Simulation summary

OFR2 gives Mg2Si2PSbAs2 in C2 a me* of 0.29 m₀.

BEEF-vdW predicts that NaAcSeTe in R3m (remark: without LO-TO splitting) has a maximum zone-center phonon frequency (no LO-TO splitting) of 144 cm⁻¹.